r²SCAN+rVV10 gives LiIr in #187 a formation energy from the elements of -0.20 eV atom⁻¹.
r²SCAN predicts that a (01-11)-oriented surface of La$_5$Sm$_3$O$_{12}$ in #156 has a specific surface energy of 0.97 J/m2.
r²SCAN predicts that a (120)-oriented surface of Sc$_5$Ir$_4$Ga in #83 has a work function of 3.67 eV.
r²SCAN+U+rVV10 predicts that HfTaMoO$_6$ in #102 has a modulus of rigidity of 91 GPa and an E of 241 GPa.